Computed values

With r2SCAN+rVV10, we obtain for the (010) surface of PbCdSn2Te4 (C2/m) (11.1 Å film) a surface energy per unit area of 0.42 J/m². Calculations on Nb₂TiN₃(112̄0) surface (P6̄m2, No. 187) (8.7 Å film) with HSE06 hybrid DFT (remark: doubtful: it includes the strain energy of another functional's geometry) yield a surface energy per unit area of 2.94 J/m². With r2SCAN meta-GGA, we obtain for CrV₈(100) surface (I4/mmm, No. 139) (17.7 Å film) a surface energy per unit area of 2.61 J/m². Calculations on the (0001) surface of Rh2NiAl4 (R-3m) (13.3 Å film) with r2SCAN+rVV10 yield a surface energy per unit area of 1.83 J/m². With HSE06 hybrid DFT, we obtain for In₃Ni₂(112̄0) surface (P3̄m1, No. 164) (4.4 Å film) (remark: doubtful: it includes the strain energy of another functional's geometry) a surface energy per unit area of 1.05 J/m². With GGA-PBEsol, we obtain for V₂TiBaO₈(101̄0) surface (P3̄m1, No. 164) (4.8 Å film) a surface energy per unit area of 1.77 J/m². Calculations on CdSr₂Sb₂(100) surface (Cmc2₁, No. 36) (4.7 Å film) with GGA-PBEsol yield a surface energy per unit area of 0.72 J/m². With PET-OMat-S (machine-learned potential), we obtain for the (11-20) surface of Ti2Ni3Si4 (P-3m1) (5.7 Å film) a surface energy per unit area of 1.64 J/m². With rMS-RPBEl, we obtain for Rh₃NbTi₂(110) surface (P4/mmm, No. 123) (6.2 Å film) (remark: doubtful: it includes the strain energy of another functional's geometry) a surface energy per unit area of 2.06 J/m². Calculations on RuYSi(100) surface (P4/nmm, No. 129) (6.2 Å film) with r2SCAN+SOC (remark: doubtful: it includes the strain energy of another functional's geometry) yield a surface energy per unit area of 1.78 J/m². Calculations on iridium diboride(100) surface (Pmmn, No. 59) (7.8 Å film) with rVV10 (remark: doubtful: it includes the strain energy of another functional's geometry) yield a surface energy per unit area of 2.09 J/m². With HSE06 hybrid DFT, we obtain for Y₃AsS₂(101̄0) surface (P3̄m1, No. 164) (3.4 Å film) (remark: doubtful: it includes the strain energy of another functional's geometry) a surface energy per unit area of 1.15 J/m². Calculations on InSrP(100) surface (Pnma, No. 62) (14.8 Å film) with r2SCAN meta-GGA yield a surface energy per unit area of 0.82 J/m². Calculations on Ag₃La₅(110) surface (P4/mmm, No. 123) (13.3 Å film) with vdW-DF2 (remark: doubtful: it includes the strain energy of another functional's geometry) yield a surface energy per unit area of 0.80 J/m². With PET-OMat-S (machine-learned potential), we obtain for the (100) surface of CaAl2Te4 (P4/nbm) (4.0 Å film) a surface energy per unit area of 0.14 J/m². With r2SCAN meta-GGA, we obtain for HfCs₂Cl₄Br₂(110) surface (C2/m, No. 12) (12.7 Å film) a surface energy per unit area of 0.13 J/m².